First-principles data

clean Co(0001) surface, Cl atom (in Cl4W; bonded to W) of the adsorbed product of the step WCl5 → WCl4* + Cl*, areal coverage of 1.19 per square nanometer by r²SCAN+rVV10 (remark: the program warned about the relaxation's electronic state; the product may have lower forms) => bond length Cl-W 2.29 Å, height above the adsorbate-free surface's top heavy atom 3.3 Å
the aqueous cleavage of the Sn-N bond of SnF3-NHSn(OH)3 (a cluster model of the oxidised surface of a nitride of Sn) by OH⁻, 3 further explicit waters, etchant at 1 mol/L, hydrolysis by PBE0-D3(BJ)/SMD//B3LYP-D4 (remark: this method missed its lab check; no saddle was found, so a constrained structure stands in for it; includes the metal's uptake of water; the metal may hold too few waters; forms with a further bridge, which can be much lower, were left out) => Gibbs energy of the transition state relative to the separated reactants (Sn-N breaks, 25 °C) -143.5 kJ/mol
nickel substituted on the Pt sublattice and paired with a neighbouring Se vacancy in free-standing 1T-PtSe2 monolayer by dielectric-dependent range-separated hybrid r²SCAN (remark: such values missed their lab check) => transition level above valence band (-1/-2) 2.72 eV, transition level below conduction band (-1/-2) -0.24 eV, transition level relative to the vacuum level (-1/-2) -3.73 eV
silicon nitride wet-etch step in which aqueous H3O⁺ breaks the Si-N bond of the model cluster SiF3-N(SiH3)2 by acid hydrolysis, cluster-continuum, 1 added explicit waters, etchant at 1 M, addition–elimination via an adduct by LC-ωPBE-D3(BJ)/SMD//B3LYP-D4 (remark: this method missed its lab check; the change with temperature is unreliable; with so few waters the barrier may be far off; ωB97M-V's Si-N barriers are far below those from measured etch rates) => log10 of the Eyring rate per bond in s⁻¹ (80 °C, 1 mol/L of etchant) -1.8, log10 of the Eyring rate per bond in s⁻¹ (160 °C, 1 mol/L of etchant) -0.5
amorphous phase of In-Ga-Zn-O with 3:2:1 cation stoichiometry, Zn atom (bonded to 4 O; 3.16 Å from the defect) at an O vacancy holding two H (charge 0; as two H on metals; the missing O was bonded to 2 In and 1 Ga; nearest metals Ga at 2.0 Å, In at 2.0 Å, In at 2.2 Å, Ga at 3.2 Å and Ga at 3.4 Å) by r2SCAN meta-GGA (remark: not checked against measurements; a learned potential made the glass; with the core hole its sign may differ) => initial-state Zn 1s binding-energy shift (relative to its element's mean in the defect-free film) 0.06 eV, initial-state Zn 1s binding-energy shift (relative to the same atom without the defect) -0.09 eV
zinc-blende InP in F-43m, C on P's site next to Se on P's site, charge 0, Cs symmetry, local vibrational mode: the highest of 3, mainly a stretch of In-C by r2SCAN meta-GGA => harmonic wavenumber 549 cm-1, harmonic wavenumber (64-site cell, one k-point) 548 cm-1, harmonic wavenumber (¹³C in place of ¹²C at the defect's C) 528 cm-1
A-lanthana, Co(La) center, charge +3, spin 5/2, about Cs symmetry, nucleus: O with 1 Co at 1.83 Å and 3 La at 2.40 to 2.44 Å, 1.83 Å from the atom with the most spin by r²SCAN on HSE06 geometries (remark: a lower, rearranged state exists; in a test radical the isotropic part was over 25% off the all-electron value) => isotropic ¹⁷O hyperfine coupling a -16.6 MHz, axial ¹⁷O hyperfine coupling b (A∥ = a + 2b) -4.26 MHz
amorphous SiO2 with 4.1 OH per nm², band of the symmetric Si-O stretch of O bonded to two Si (mixed with the rock of CH3 bonded to Si; motion of the slab's own bonds; 2 modes per cell) at the reacting site after the step O-H* + O-SiMe2(NMe2)* → (O)2SiMe2* + HNMe2 (earlier: SiMe2(NMe2)2 binds at O-H and loses NMe2 as HNMe2), 1.5 nm² cell by rev-vdW-DF2 (remark: such values missed their lab check in r2SCAN+rVV10; one small patch, and a learned potential made the glass; the product may have lower forms; less sure, as it couples to atoms that were held) => harmonic wavenumber (intensity-weighted mean) 732 cm-1
baddeleyite-type hafnia, Mg(Hf)–S(O) complex, charge -1, spin 1/2, on the O site with 3 Hf at a mean 2.08 Å, about C1 symmetry, nucleus: O with 2 Hf at 2.05 Å, 1 Mg at 2.21 Å and 1 S at 2.31 Å, 2.31 Å from the atom with the most spin by DD-PBE0 on HSE06 geometries (remark: this charge is never the stable one) => isotropic ¹⁷O hyperfine coupling a -73.4 MHz, axial ¹⁷O hyperfine coupling b (A∥ = a + 2b) -55.1 MHz, quadrupole coupling eQVzz/h of ¹⁷O -4.83 MHz, net spin on the atom (in its Voronoi cell) 0.334 electrons
adsorbed NO on Al-terminated NiAl(100) by detailed balance with unit sticking on rev-vdW-DF2 (remark: this method missed its lab check on binding energies) => log10 of the desorption rate constant in s⁻¹ (200 °C) -24.9, log10 of the desorption rate constant in s⁻¹ (300 °C) -17.6, log10 of the desorption rate constant in s⁻¹ (400 °C) -12.4
HBr on the bare 4H-SiC(11-20) surface, coverage 0.93 per nm², reacted: split into Br (on Si) and H (on C), 1 Br-H bond opened by RPBE-D3//r²SCAN+rVV10 (remark: the same calculation in r2SCAN+rVV10 missed its lab check; other products may be lower) => reactive adsorption energy from the gas (negative if exothermic) -3.10 eV
reaction Zr(N(CH3)2)3Cp(g) + 9/2 SiH2Cl2(g) → ZrSi2(s) + 3 CH3NCH2(g) + 5/2 SiCl2(g) + 5/2 C2H4(g) + 3/2 H2(g) + 4 HCl(g) by rev-vdW-DF2 (remark: this method missed its lab check, putting depositions too far uphill) => electronic reaction energy 10.28 eV, reaction free energy with each gas at 1 bar (200 °C) 4.27 eV, reaction free energy with each gas at 1 bar (300 °C) 3.12 eV, reaction free energy with each gas at 1 bar (400 °C) 1.97 eV
Si(100)-(2×1), with one Br on each dimer atom, one impact of a neutral 25 eV Cl atom, incident along the normal, aimed at a point 0.1 Å from the highest Si atom, on a line that passes 0.77 Å from Br 2.1 Å above the top and 0.10 Å from Si at the top, slab at 0 K, depths below the host's highest atom, negative above it by r²SCAN molecular dynamics (remark: one trajectory, not a mean) => kinetic energy of the slab (at 31.7 fs) 11.97 eV, kinetic energy of the slab (at 40.2 fs) 13.26 eV, kinetic energy of the slab (at 66.3 fs) 18.48 eV, kinetic energy of the slab (at 96 fs) 13.22 eV, kinetic energy of the slab (at 110.3 fs) 11.20 eV, kinetic energy of the slab (at 139.1 fs) 10.41 eV
clean Ir(111) surface, band of the antisymmetric deformation of CH3 bonded to N (the lower in wavenumber of 2 such; one mode per cell) at the reacting site after the step SiMe3* → SiMe2* + Me* (earlier: SiMe3(NMe2) dissociates at its bond to NMe2), lateral cell size 1.0 nm² by rev-vdW-DF2 (remark: not checked against measurements; the product may have lower forms) => infrared intensity (per cell, field normal to the surface) 0.0 km/mol
zinc-blende GaP in F-43m, O on P's site next to interstitial H, charge +1, spin 1/2, about Cs symmetry, nucleus: P with 4 Ga at 2.34 to 2.36 Å, 2.34 Å from the atom with the most spin by r²SCAN on HSE06 geometries (remark: this charge is never the stable one; the isotropic part lacks core polarization) => isotropic ³¹P hyperfine coupling a 53.7 MHz, axial ³¹P hyperfine coupling b (A∥ = a + 2b) 12.9 MHz
Al2O3 on In3GaZn2O8 (both amorphous), O atom (bonded to 3 Al at 1.73 to 2.04 Å; 5.0 Å from the defect's centre; 4.3 Å into the amorphous Al2O3 from the interface) at an O vacancy (charge 0; 0.4 Å into the amorphous Al2O3 from the interface) in a stack by HSE06 hybrid DFT (remark: one small model of the interface) => intrinsic-atomic-orbital (IAO) charge of O (ground state) -0.91 e